First-principles data

reaction Mo(acac)* + O* → Mo(CH3C(O)CC(CH3)O)* + OH* on Mo(110), acac: acetylacetonate; r²SCAN+rVV10//rev-vdW-DF2 (remark: the same calculation in rev-vdW-DF2 missed its lab check; the barrier may be far too high, as the path may not begin at the reactant's lowest pose); activation energy E_a (reference: reactants adsorbed separately): 1.76 eV
Langmuir–Hinshelwood step cyclo[CCH(O)CHCHCHCH](a) + O(a) → cyclo[CCCH(O)CHCHCH](a) + OH(a) over Ru(10-11); rev-vdW-DF2 (remark: this method missed its lab check); activation energy E_a (reference: reactants adsorbed separately): 1.55 eV